DFT results

orthorhombic MgTiN₂ (Pmc2₁, #26) by r2SCAN meta-GGA → calculated density 3.64 g/cm³, ΔE vs. competing phases 48 meV/atom, cohesive energy of the solid 5.51 eV/atom
monoclinic KVO₂ (C2/m, #12) by r2SCAN+U → calculated density 4.10 g/cm³, ΔE vs. competing phases 34 meV/atom
CuAlO(AsO4) (P21/m) by r2SCAN+U+rVV10 → calculated density 4.19 g/cm³, ΔE vs. competing phases 73 meV/atom; vs measured: CuAlO(AsO4) (urusovite, P21/c): density = 3.93 g/cm³ (calculated from X-ray cell)
Sc15VRu8OsPt7 (R3m) by r2SCAN meta-GGA → calculated density 9.68 g/cm³, ΔE vs. competing phases 49 meV/atom, cohesive energy of the solid 6.03 eV/atom, N(E_F) 0.25 per eV per atom
tetragonal GaAlAs₂ (P4₁2₁2, #92) by r2SCAN+rVV10 → calculated density 4.30 g/cm³, ΔE vs. competing phases 92 meV/atom, cohesive energy of the solid 3.66 eV/atom
triclinic La₇YBi₇IO₃₂ (P1, #1), spin polarization neglected by r2SCAN meta-GGA → calculated density 7.46 g/cm³, cohesive energy of the solid 5.02 eV/atom
orthorhombic BaSb₂Te₄ (Pnma, #62) by r2SCAN+rVV10 → calculated density 5.99 g/cm³, ΔE vs. competing phases 12 meV/atom, cohesive energy of the solid 3.21 eV/atom
rhombohedral NaRhSeS (R3m, #160) by r2SCAN+rVV10 → calculated density 5.26 g/cm³, ΔE vs. competing phases 21 meV/atom, cohesive energy of the solid 4.06 eV/atom
trigonal LiAsTeO₆ (P321, #150) by r2SCAN+rVV10 → calculated density 5.57 g/cm³, ΔE vs. competing phases -5 meV/atom, cohesive energy of the solid 4.14 eV/atom
triclinic Ba₈Mo₈O₃₁(O₂) (P1, #1) by r2SCAN meta-GGA → calculated density 4.91 g/cm³, ΔE vs. competing phases 24 meV/atom, cohesive energy of the solid 5.85 eV/atom
Ti2TaC3 (P-3m1) by r2SCAN meta-GGA → calculated density 8.25 g/cm³, ΔE vs. competing phases 20 meV/atom, cohesive energy of the solid 7.62 eV/atom, N(E_F) 0.23 per eV per atom
orthorhombic YFe₁₁Si (Imm2, #44) by r2SCAN meta-GGA → calculated density 7.11 g/cm³, ΔE vs. competing phases 59 meV/atom, cohesive energy of the solid 4.70 eV/atom, N(E_F) 0.66 per eV per atom